DFT results

Formula  Space group  Case  Theory  Remark  Result
tetragonal CeCdP₂O₈  No. 119  -  HSE06 hybrid DFT  -  theoretical lowest direct bandgap 3.20 eV
tetragonal MoV₂P  No. 131  -  PBEsol, quasi-harmonic to first order  -  orientationally averaged linear TEC α at T = 300 K (GGA-PBEsol) 7.3 ×10⁻⁶ K⁻¹; average linear thermal expansion coefficient from 300 to 1000 K calculated with PBEsol 8.0 ×10⁻⁶ K⁻¹; Grüneisen γ (PBEsol, 300 K) 1.81; PBEsol thermal pressure coefficient at 300 K 5.28 MPa/K
tetragonal scandium monotelluride  No. 129  -  r2SCAN+rVV10  -  net magnetic moment μ 0.00 μB per atom
Pd3GaAl5  P3m1  -  r2SCAN, from the optical spectrum  -  plasma frequency ωp of the free electrons 8.11 eV
YMgRh4  F-43m  -  r2SCAN meta-GGA  -  mean atomic volume 16.7 Å³/atom
rhombohedral graphitic tricarbon tetranitride  -  -  HSE06 hybrid DFT  -  theoretical bandgap energy 2.80 eV
hexagonal Rh₃Ca₃SiAs₂  No. 189  -  r2SCAN meta-GGA  -  net magnetic moment μ 0.00 μB per atom
TiCd  P4/nmm  -  r2SCAN meta-GGA  -  ΔEf -0.07 eV atom⁻¹
tetragonal BiBaI  No. 129  -  r2SCAN+rVV10  -  net magnetic moment μ 0.00 μB per atom
LiNiAl5  P4/mmm  -  phonons alone in PBEsol, at 300 K  -  electron mean free path at 300 K 12.8 nm
HgZnCl4  I-4  -  r2SCAN+D4  -  theoretical bandgap energy 2.99 eV
monoclinic Pt₂Tc₄H  No. 8  -  r2SCAN meta-GGA  -  theoretical bandgap energy 0.00 eV
cubic AlLiCs₂F₆  No. 225  -  r2SCAN meta-GGA  -  high-frequency dielectric constant 2.26; lowest Γ-point optical vibrational wavenumber -97 cm-1; max. Gamma-point phonon frequency (incl. LO/TO splitting) 584 cm-1
orthorhombic PbSrCl₄  No. 31  wavelength: 1550  crystal optics for second-harmonic generation (r2SCAN+rVV10's bands, shifted to HSE06's gap)  -  SHG walk-off angle (best PM direction, 1550 nm fundamental) 0.2 deg; Δn(1550 nm) 0.026; short-wavelength phase-matching limit of the SHG output 710 nm
Li2SnI6  P-31m  -  r2SCAN+rVV10  -  theoretical bandgap energy 0.90 eV
tetragonal lithium scandium oxide  No. 141  -  r2SCAN meta-GGA  -  theoretical lowest direct bandgap 4.54 eV
tetragonal AcAsS  No. 99  -  r2SCAN+D4  -  ΔEf -1.90 eV atom⁻¹
hexagonal Zr₅Sb₃As  No. 193  -  r2SCAN meta-GGA  -  ΔEf -0.94 eV atom⁻¹
rhombohedral AlSiCN  No. 160  -  r2SCAN+D4  -  ΔEf -0.95 eV atom⁻¹
monoclinic Al₂CaTe₄  No. 15  -  r2SCAN+rVV10  -  bulk modulus 27 GPa
orthorhombic VNa₂O₂N  No. 36  -  the Bethe-Salpeter equation (on r2SCAN's bands)  -  BSE-calculated electron–hole binding energy of the lowest-lying spin-singlet exciton 1.432 eV; energy offset ΔE of the lowest optically bright exciton from the lowest singlet state 0.000 meV; E(first non-dark singlet) − E(S1) 0.000 meV; total oscillator strength f_tot of the first bright exciton 2.42 per nm³; f_osc (first bright exciton, optimal polarization) 7.3 per nm³; exciton singlet–triplet splitting 128.6 meV
tetragonal WAl₆Sr₄O₁₆  No. 82  -  HSE06 hybrid DFT  -  theoretical bandgap energy 5.22 eV
tetragonal Ti₃ScAs₂  No. 107  -  r2SCAN, for the best-conducting or the mean polarisation  above a zero of ε1 at 0.84 eV that is too damped to count  energy ħω_pl of the lowest plasma resonance (highest-conductivity or mean polarisation) 18.95 eV
monoclinic Nb₃Ca₄NaS₁₂  No. 14  gap: HSE06, wavelength: 589, thickness: 500  r2SCAN with independent particles and HSE06's gap  -  difference in optical absorption threshold between polarizations 0.02 eV; absorption coefficient at 589 nm 0.00 per μm; photovoltaic efficiency limit for an absorber thickness of 500 nm 3.4 %; high-frequency dielectric constant ε∞ in the independent-particle approximation 5.02; νd 9.5